DFT results

We ran HSE06 on r2SCAN geometries on an O atom (bonded to 2 In, 1 Ga and 1 Zn; 3.61 Å from the defect) at an O vacancy holding one H (charge +1; as H on metal; the missing O was bonded to 3 In and 1 Ga; nearest metals Ga at 1.9 Å, In at 2.2 Å, In at 2.4 Å, In at 2.6 Å and Ga at 3.6 Å) in am-InGaZnO4 (remark: such values missed their lab check; a learned potential made the glass) and found that its ¹⁷O C_Q is 4.10 MHz.